First-principles data

Compound; Case; Theory; Remark; Result
splitting of surface-bound H₂O into adsorbed OH and one hydrogen adatom on the silicon-terminated (110) face of Mo₃Si precovered with 17.7 oxygen atoms per square nanometer; 1.35 nm² surface supercell; harmonic transition-state theory on RPBE//rev-vdW-DF2; "the surface itself rearranges; the layer rearranges into a lower form than its reference; the layer has a lower arrangement that the search missed; the barrier may be far too high, as the path may not begin at the reactant's lowest pose; counts from the reactant's rearranged layer; the top may be too high, as its layer is in a higher form than the reactant's; may include a further rebuilding of the surface; only an estimate, as no saddle converged; may be too fast, as any rise to the separated fragments isn't counted"; "lg(k_fwd/s⁻¹) at 200 °C -14.7; lg(k_fwd/s⁻¹) at 300 °C -9.9; lg(k_fwd/s⁻¹) at 400 °C -6.5"
reaction Ti(CH3CH(CH3)O)* → Ti(CH3C(CH3)O)* + H* on Si/Ti-terminated Ti5Si3(0001); -; harmonic transition-state theory on r2SCAN+rVV10//rev-vdW-DF2; "the same calculation in rev-vdW-DF2 missed its lab check on barriers; run without spin, with rev-vdW-DF2's change with spin added; the program warned about an electronic state"; "lg(k_fwd/s⁻¹) at 200 °C 9.9; lg(k_fwd/s⁻¹) at 300 °C 10.4; lg(k_fwd/s⁻¹) at 400 °C 10.7; common logarithm of the rate constant of the back reaction in s⁻¹ per site, at 300 °C and unit coverages 0.3"
the reaction MoF5* → MoF4* + F* on Mo(110) precovered with 3.6 C2H5 per nm²; 1.12 nm² cell; harmonic transition-state theory on rev-vdW-DF2; "this method missed its lab check on clean surfaces' barriers; it may split as it lands; may be too fast, as any rise to the separated fragments isn't counted"; "lg(k_fwd/s⁻¹) at 200 °C 9.0; lg(k_fwd/s⁻¹) at 300 °C 9.7; lg(k_fwd/s⁻¹) at 400 °C 10.1"
bond scission CH₃* → CH₂* + H* on Co/Si-terminated CoSi(100) bearing 6.8 coadsorbed CH₃ per nm²; 1.17 nm² surface supercell; harmonic transition-state theory on rev-vdW-DF2; "this method missed its lab check on clean surfaces' barriers; the layer rearranges into a higher form than its reference, and a lower one may exist"; "lg(k_fwd/s⁻¹) at 200 °C 9.1; lg(k_fwd/s⁻¹) at 300 °C 9.8; lg(k_fwd/s⁻¹) at 400 °C 10.3; common logarithm of the rate constant of the back reaction in s⁻¹ per site, at 300 °C and unit coverages 11.8"
reaction Ni(iPr-amd)2* → Ni(CH3CH(CH3)NC(CH2)NCH(CH3)CH3)(iPr-amd)* + H* on Ni/Si-terminated NiSi(111) precovered with 3.9 CH3 per nm²; 1.54 nm² cell, iPr-amd: N,N'-diisopropylacetamidinate; harmonic transition-state theory on RPBE//rev-vdW-DF2; "an adsorbed state may be short-lived; the surface itself rearranges; the layer rearranges into a higher form than its reference, and a lower one may exist; may be too fast, as any rise to the separated fragments isn't counted; the reactant is unbound in this method, so this means little"; "lg(k_fwd/s⁻¹) at 200 °C -37.1; lg(k_fwd/s⁻¹) at 300 °C -29.3; lg(k_fwd/s⁻¹) at 400 °C -23.8"
Rh(acac)3* → Rh(CH₃C(O)CHC(CH₂)O)(acac)2* + H* on Si-modified Rh(211) (Si coverage 4.5 nm⁻²); 1.78 nm² cell, acac: acetylacetonate; harmonic transition-state theory on RPBE//rev-vdW-DF2; "may be too fast, as any rise to the separated fragments isn't counted; the reactant is unbound in this method, so this means little"; "lg(k_fwd/s⁻¹) at 200 °C 7.6; lg(k_fwd/s⁻¹) at 300 °C 8.5; lg(k_fwd/s⁻¹) at 400 °C 9.2"
Ta(CH₃)₃Cl₂* + H* → Ta(CH₃)₂Cl₂* + CH₄* on Al-terminated Al₃Ta(110) with a H precoverage of 17.2 per nm²; 1.4 nm² surface supercell; harmonic transition-state theory on r2SCAN+rVV10//rev-vdW-DF2; "the same calculation in rev-vdW-DF2 missed its lab check on clean surfaces' barriers; the surface itself rearranges; the layer rearranges into a higher form than its reference, and a lower one may exist; the barrier may be too high, as the path starts above the reactants' lowest state; the search may have missed a lower arrangement of the layer; may include a further rebuilding of the surface; may be too fast, as any rise to the separated fragments isn't counted"; "log₁₀(k1/s⁻¹), forward step, per site with θ = 1 for each adsorbed reactant, T = 200 °C -19.2; log₁₀(k1/s⁻¹), forward step, per site with θ = 1 for each adsorbed reactant, T = 300 °C -13.5; log₁₀(k1/s⁻¹), forward step, per site with θ = 1 for each adsorbed reactant, T = 400 °C -9.5"
surface reaction CoH(PF₃)₃_ads → Co(PF₃)₃_ads + H_ads on CoSi₂(110), Co/Si termination; -; harmonic transition-state theory on RPBE//rev-vdW-DF2; -; "lg(k_fwd/s⁻¹) at 200 °C 10.9; lg(k_fwd/s⁻¹) at 300 °C 11.4; lg(k_fwd/s⁻¹) at 400 °C 11.8; common logarithm of the rate constant of the back reaction in s⁻¹ per site, at 300 °C and unit coverages 8.8"
CH₃N(C)CH₂C(CH₃)O + O → CH₃N(C)CH₂C(CH₂)O + OH reaction with all species adsorbed on Ni(111); -; harmonic transition-state theory on rev-vdW-DF2; "this method missed its lab check on barriers; the barrier may be too low, as DFT didn't follow the whole path"; "log₁₀(k1/s⁻¹), forward step, per site with θ = 1 for each adsorbed reactant, T = 200 °C 7.0; log₁₀(k1/s⁻¹), forward step, per site with θ = 1 for each adsorbed reactant, T = 300 °C 8.1; log₁₀(k1/s⁻¹), forward step, per site with θ = 1 for each adsorbed reactant, T = 400 °C 8.8; common logarithm of the rate constant of the back reaction in s⁻¹ per site, at 300 °C and unit coverages 6.0"
reaction Ru(chd)(CO)3* → Ru(chd)(CO)2* + CO* on Ru(10-15) precovered with 1.2 chd per nm²; 1.69 nm² cell, chd: 1,3-cyclohexadiene; harmonic transition-state theory on RPBE//rev-vdW-DF2; "an adsorbed state may be short-lived; may be too fast, as any rise to the separated fragments isn't counted"; "lg(k_fwd/s⁻¹) at 200 °C 7.1; lg(k_fwd/s⁻¹) at 300 °C 7.9; lg(k_fwd/s⁻¹) at 400 °C 8.5"
reaction Al(N(CH3)2)3I* → Al(N(CH3)2)3* + I* on Al/Cu-terminated θ-CuAl2(101); -; harmonic transition-state theory on RPBE//rev-vdW-DF2; -; "lg(k_fwd/s⁻¹) at 200 °C 9.3; lg(k_fwd/s⁻¹) at 300 °C 10.0; lg(k_fwd/s⁻¹) at 400 °C 10.5; common logarithm of the rate constant of the back reaction in s⁻¹ per site, at 300 °C and unit coverages 1.9"
Hacac* → acac* + H* on the Al/Ru-terminated RuAl(110) surface; Hacac: acetylacetone (enol), acac: acetylacetonate; harmonic transition-state theory on rev-vdW-DF2; this method missed its lab check on barriers; "lg(k_fwd/s⁻¹) at 200 °C 10.8; lg(k_fwd/s⁻¹) at 300 °C 11.2; lg(k_fwd/s⁻¹) at 400 °C 11.5; common logarithm of the rate constant of the back reaction in s⁻¹ per site, at 300 °C and unit coverages 3.2; log10 of the fraction of gas-phase collisions with the surface that lead to reaction at 300 °C 0.0"